Q: What does ωB97M-V/SMD//B3LYP-D4 give for the aqueous reaction SiF3-CH3 + H2O (Si–C cleavage, low-k organosilicate cluster model) (associative path, 1 extra explicit water, pure water) (remark: this method missed its lab check)?
A: The relative Gibbs energy of the intermediate adduct (25 °C, separated reactants taken as zero) is 31.2 kJ/mol and the ΔG(TS2) vs. separated reactants (Si–C scission, 2 H transfers, 25 °C) is 163.8 kJ/mol.

Task: estimate the LAK on r2SCAN geometries result for an In atom (bonded to 6 O; 2.45 Å from the defect) at an O vacancy holding two H (charge +2; as one H on metal and a hydroxyl; the missing O was bonded to 2 In and 1 Ga; nearest metals Ga at 1.9 Å, In at 2.7 Å, Ga at 3.0 Å, Ga at 3.2 Å and In at 3.4 Å) in amorphous In-Ga mixed oxide with a molar In-to-Ga ratio of 1:2 (remark: such values missed their lab check, which had only other elements; a learned potential made the glass).
Answer: ¹¹⁵In nuclear quadrupole coupling constant (C_Q) -131 MHz